Computed values

r2SCAN shifted to the HSE06 gap run on monoclinic Ba2YF7 (space group C2/c, monoclinic) finished: lowest photon energy with direct absorption coefficient α_dir ≥ 1 μm⁻¹ = 9.35 eV, calculated energy difference ΔE (absorption onset minus band gap) = 0.14 eV, lowest photon energy with direct absorption coefficient α_dir ≥ 10 μm⁻¹ = 10.06 eV, direct absorption coefficient at 589 nm = 0.00 per μm, ideal solar cell efficiency for a 0.5 μm thick absorber with direct absorption only = 0.0 %
r2SCAN shifted to the HSE06 gap run on orthorhombic LiTl3F4 (space group Pmn2_1, orthorhombic) finished: lowest photon energy with direct absorption coefficient α_dir ≥ 1 μm⁻¹ = 3.96 eV, calculated energy difference ΔE (absorption onset minus band gap) = 0.34 eV, lowest photon energy with direct absorption coefficient α_dir ≥ 10 μm⁻¹ = 4.32 eV, direct absorption coefficient at 589 nm = 0.00 per μm, ideal solar cell efficiency for a 0.5 μm thick absorber with direct absorption only = 0.1 %